DFT results

Crystal  Symmetry  Case  Theory  Remark  Isotropic ⁷³Ge hyperfine constant [MHz]  ⁷³Ge anisotropic hf coupling A_aniso (A∥ = A_iso + 2A_aniso) [MHz]
Ge-I  -  Fe_Ge defect, at the measured lattice, charge -2, spin 2, about D2d symmetry, nucleus: Ge with 4 Ge at 2.43 to 2.45 Å, 6.17 Å from the atom with the most spin, mean of 4 alike  r2SCAN on HSE06 geometries  the isotropic part lacks core polarization  -2.24  -0.10
zinc-blende SiGe  F-43m  Pd on Si's site, an ordered alloy, charge +1, spin 1/2, about C3v symmetry, nucleus: Ge with 4 Si at 2.40 to 2.41 Å, 7.96 Å from the atom with the most spin, mean of 3 alike  hybrid DFT (HSE06)  sensitive to the k-mesh; the isotropic part lacks core polarization  -2.94  -0.75